Compound  Space group  Theory  Remark  Highest Γ-point phonon frequency [cm-1]
TiCuGeSi  P4/nmm, #129  HSE06  without LO-TO splitting  342
Cu2Al3  P-3m1, #164  PBEsol  without LO-TO splitting  356